## EuAgSb (P63/mmc)
r2SCAN meta-GGA results
site magnetic moment (max.): 6.92 μB
saturation magnetisation μ_0M_s: 1.00 T
abs(P(EF)): 99 %
energy advantage of parallel spin alignment over the best alternative arrangement: 5 meV per magnetic atom